{"compound": "CuAl", "space_group": "C2/m", "system": "Cu randomly substituted for Al, 6.0 per 100 lattice sites, or 12% of the Al sites, atoms at rest, averaged over directions", "method": "PBEsol + Kubo-Greenwood", "remark": "not checked against measurements", "ρ_res [μΩ·cm]": 14.5, "residual resistivity per unit defect concentration [μΩ cm per % of sites]": 2.4}
{"compound": "PtSi (platinum silicide)", "space_group": "Pnma", "system": "random distribution of platinum vacancies, 3.0 per 100 lattice sites, or 6% of the Pt sites, atoms at rest, averaged over directions", "method": "PBEsol + Kubo-Greenwood", "remark": "not checked against measurements; the perfect host distorts too; part may come from the host's own distortion", "ρ_res [μΩ·cm]": 86.0, "residual resistivity per unit defect concentration [μΩ cm per % of sites]": 29}
{"compound": "TiSi2 (titanium disilicide)", "space_group": "Fddd", "system": "randomly distributed O interstitials, 6.2 per 100 lattice sites, atoms at rest, averaged over directions", "method": "PBEsol + Kubo-Greenwood", "remark": "not checked against measurements; the interstitials may not be on their most stable site; another site could change it twofold or more", "ρ_res [μΩ·cm]": 136, "residual resistivity per unit defect concentration [μΩ cm per % of sites]": 22}
{"compound": "NbSi2 (niobium disilicide)", "space_group": "P6_222", "system": "random distribution of silicon vacancies, 3.2 per 100 lattice sites, or 5% of the Si sites, atoms at rest, averaged over directions", "method": "LDA + Kubo-Greenwood on PBEsol geometries", "remark": "not checked against measurements", "ρ_res [μΩ·cm]": 128, "residual resistivity per unit defect concentration [μΩ cm per % of sites]": 40}
{"compound": "Ir (iridium)", "space_group": "Fm-3m", "system": "P randomly substituted for Ir, 5.8 per 100 lattice sites, atoms at rest, averaged over directions", "method": "PBEsol + Kubo-Greenwood", "remark": "not checked against measurements; spin-orbit coupling, which is left out, would probably raise it", "ρ_res [μΩ·cm]": 30.0, "residual resistivity per unit defect concentration [μΩ cm per % of sites]": 5.2}
{"compound": "Ru30Al45O25 as a non-crystalline solid", "system": "melt-quenched, atoms at rest", "method": "LDA + Kubo-Greenwood on PBEsol geometries", "remark": "the same calculation in r2SCAN missed its lab check on glasses; the true value may be far higher, owing to localization; its elements have begun to separate, so it may depend on the cell's size; a learned potential made the glass", "electrical resistivity in the T → 0 limit [μΩ·cm]": 403}
{"compound": "W2N (ditungsten nitride)", "space_group": "I4_1/amd", "system": "Cl randomly substituted for N, 6.2 per 100 lattice sites, or 19% of the N sites, atoms at rest, averaged over directions", "method": "LDA + Kubo-Greenwood on PBEsol geometries", "remark": "not checked against measurements; the lattice partly rebuilt itself on relaxing; a cell changed shape, which a film might not allow; not fully relaxed", "ρ_res [μΩ·cm]": 141, "residual resistivity per unit defect concentration [μΩ cm per % of sites]": 23}
{"compound": "Cu", "space_group": "Fm-3m", "system": "randomly placed Si atoms on Cu sites, 12.0 per 100 lattice sites, atoms at rest, averaged over directions", "method": "PBEsol + Kubo-Greenwood", "remark": "not checked against measurements", "ρ_res [μΩ·cm]": 26.8, "residual resistivity per unit defect concentration [μΩ cm per % of sites]": 2.2}
{"compound": "HfAl", "space_group": "Cmcm", "system": "antisite disorder, long-range order parameter 0.00, where 1 is ordered and 0 random, atoms at rest, averaged over directions", "method": "PBEsol + Kubo-Greenwood", "remark": "not checked against measurements; the lattice partly rebuilt itself on relaxing; a cell changed shape, which a film might not allow", "ρ_res [μΩ·cm]": 174}
{"compound": "Ta2N (ditantalum nitride)", "space_group": "P-3m1", "system": "Al randomly substituted for Ta, 6.1 per 100 lattice sites, or 9% of the Ta sites, atoms at rest, averaged over directions", "method": "LDA + Kubo-Greenwood on PBEsol geometries", "remark": "not checked against measurements", "ρ_res [μΩ·cm]": 50.1, "residual resistivity per unit defect concentration [μΩ cm per % of sites]": 8.3}
{"compound": "Al3Sc (scandium trialuminide)", "space_group": "Pm-3m", "system": "Sc randomly substituted for Al, 12.0 per 100 lattice sites, or 16% of the Al sites, atoms at rest, averaged over directions", "method": "r2SCAN + Kubo-Greenwood on PBEsol geometries", "remark": "not checked against measurements", "ρ_res [μΩ·cm]": 121, "residual resistivity per unit defect concentration [μΩ cm per % of sites]": 10}
{"compound": "amorphous TaN", "system": "melt-quenched, atoms at rest", "method": "r2SCAN + Kubo-Greenwood on PBEsol geometries", "remark": "this method missed its lab check on glasses; the true value may be far higher, owing to localization; a learned potential made the glass", "electrical resistivity in the T → 0 limit [μΩ·cm]": 310}
{"compound": "Zr4Al3 as a non-crystalline solid", "system": "melt-quenched, atoms at rest", "method": "PBEsol + Kubo-Greenwood", "remark": "the same calculation in r2SCAN missed its lab check on glasses; a learned potential made the glass", "electrical resistivity in the T → 0 limit [μΩ·cm]": 176}
{"compound": "Re2Al", "space_group": "I4/mmm", "system": "randomly placed Al vacancies, 6.2 per 100 lattice sites, or 19% of the Al sites, atoms at rest, averaged over directions", "method": "LDA + Kubo-Greenwood on PBEsol geometries", "remark": "not checked against measurements; a cell changed shape, which a film might not allow", "ρ_res [μΩ·cm]": 50.5, "residual resistivity per unit defect concentration [μΩ cm per % of sites]": 8.2}
{"compound": "Al (aluminum)", "space_group": "Fm-3m", "system": "randomly distributed O interstitials, 5.8 per 100 lattice sites, atoms at rest, averaged over directions", "method": "r2SCAN + Kubo-Greenwood on PBEsol geometries", "remark": "not checked against measurements", "ρ_res [μΩ·cm]": 17.9, "residual resistivity per unit defect concentration [μΩ cm per % of sites]": 3.1}
{"compound": "Al5W", "space_group": "P6322", "system": "antisite disorder, long-range order parameter -0.01, where 1 is ordered and 0 random, atoms at rest, averaged over directions", "method": "r2SCAN + Kubo-Greenwood on PBEsol geometries", "remark": "not checked against measurements; a cell changed shape, which a film might not allow", "ρ_res [μΩ·cm]": 112}
{"compound": "amorphous Mo72N18O10", "system": "melt-quenched, atoms at rest", "method": "LDA + Kubo-Greenwood on PBEsol geometries", "remark": "the same calculation in r2SCAN missed its lab check on glasses; a learned potential made the glass", "electrical resistivity in the T → 0 limit [μΩ·cm]": 147}
{"compound": "CuAl2 (copper dialuminide)", "space_group": "I4/mcm", "system": "Al randomly substituted for Cu, 2.9 per 100 lattice sites, or 9% of the Cu sites, atoms at rest, averaged over directions", "method": "LDA + Kubo-Greenwood on PBEsol geometries", "remark": "not checked against measurements; the extrapolation to zero broadening is over 20% unsure; may be somewhat high, as the method gives the perfect crystal a resistivity too", "ρ_res [μΩ·cm]": 2.9, "residual resistivity per unit defect concentration [μΩ cm per % of sites]": 1.0}
{"compound": "Mo", "space_group": "Im-3m", "system": "randomly placed P atoms on Mo sites, 3.0 per 100 lattice sites, atoms at rest, averaged over directions", "method": "LDA + Kubo-Greenwood on PBEsol geometries", "remark": "not checked against measurements", "ρ_res [μΩ·cm]": 22.5, "residual resistivity per unit defect concentration [μΩ cm per % of sites]": 7.5}
{"compound": "MoSi2 (molybdenum disilicide)", "space_group": "I4/mmm", "system": "randomly distributed H interstitials, 5.8 per 100 lattice sites, atoms at rest, averaged over directions", "method": "LDA + Kubo-Greenwood on PBEsol geometries", "remark": "not checked against measurements; the extrapolation to zero broadening is over 20% unsure; may be somewhat high, as the method gives the perfect crystal a resistivity too; the host has few or slow carriers, so it may be off severalfold", "ρ_res [μΩ·cm]": 11.3, "residual resistivity per unit defect concentration [μΩ cm per % of sites]": 1.9}
{"compound": "Co", "space_group": "P63/mmc", "system": "randomly placed interstitial C atoms, 6.2 per 100 lattice sites, begun with parallel moments, atoms at rest, averaged over directions, two spin channels in parallel", "method": "LDA + Kubo-Greenwood on PBEsol geometries", "remark": "not checked against measurements; spin mixing could raise it; functionals differ widely on it", "ρ_res [μΩ·cm]": 26.8, "residual resistivity per unit defect concentration [μΩ cm per % of sites]": 4.3}
{"compound": "ScAl", "space_group": "Pm-3m", "system": "random distribution of aluminum vacancies, 6.1 per 100 lattice sites, or 12% of the Al sites, atoms at rest, averaged over directions", "method": "LDA + Kubo-Greenwood on PBEsol geometries", "remark": "not checked against measurements", "ρ_res [μΩ·cm]": 123, "residual resistivity per unit defect concentration [μΩ cm per % of sites]": 20}
{"compound": "Al3Nb (niobium trialuminide)", "space_group": "I4/mmm", "system": "randomly distributed O interstitials, D022 structure, 3.1 per 100 lattice sites, atoms at rest, averaged over directions", "method": "LDA + Kubo-Greenwood on PBEsol geometries", "remark": "not checked against measurements; over 15% unsure, as the sampled cells differ; the extrapolation to zero broadening is over 20% unsure; the cells have too few levels near the Fermi level for a sure extrapolation; may be somewhat high, as the method gives the perfect crystal a resistivity too; the host has few or slow carriers, so it may be off severalfold", "ρ_res [μΩ·cm]": 224, "residual resistivity per unit defect concentration [μΩ cm per % of sites]": 72}
{"compound": "Al3Zr (zirconium trialuminide)", "space_group": "Pm-3m", "system": "Zr randomly substituted for Al, 5.8 per 100 lattice sites, or 8% of the Al sites, atoms at rest, averaged over directions", "method": "PBEsol + Kubo-Greenwood", "remark": "not checked against measurements", "ρ_res [μΩ·cm]": 99.9, "residual resistivity per unit defect concentration [μΩ cm per % of sites]": 17}